Simulation summary

At the HSE06+D3(BJ) level, an O vacancy near the interface of amorphous Al2O3 on monolayer MoS2 (3.8 Å into the amorphous Al2O3 from interface 2, at a site bonded to 3 Al) (remark: one site in one model; one charge is only metastable; not converged with the cell's size; this method missed its lab check) shows a transition level above valence band of monolayer MoS2 (+1/0) of 2.45 eV, a transition level below conduction band of monolayer MoS2 (+1/0) of -0.33 eV, a transition level above valence band of amorphous Al2O3 (+1/0) of 3.41 eV and a transition level below conduction band of amorphous Al2O3 (+1/0) of 2.03 eV.
At the r2SCAN+rVV10 level, a near-interface O dangling bond bonded to two Hf for a-HfO<sub>2</sub> on 1L-MoS<sub>2</sub> (1.4 Å into the amorphous HfO2 from interface 2) (remark: one site in one model; the same calculation in HSE06 missed its lab check) shows a transition level above valence band of monolayer MoS2 (0/-1) of 0.06 eV.
At the HISS level, an S vacancy near the interface of amorphous SiO<sub>2</sub> on one-layer MoS<sub>2</sub> (1.5 Å into the monolayer MoS2 from interface 1, at a site bonded to 3 Mo) (remark: one site in one model; one charge is only metastable; the same calculation in HSE06 missed its lab check) shows a transition level above valence band of monolayer MoS2 (+1/0) of -0.05 eV.